First-principles data

When the (100) surface of tetragonal UCoP2 (P4/nmm) (7.3-Å-thick slab) is calculated with PBEsol+SOC (remark: doubtful), the density of states within about 0.2 eV of the Fermi level is 1.736 states/eV per atom, the largest spin moment on one atom is 0.684 μB and the largest orbital moment on one atom, in size is 0.602 μB.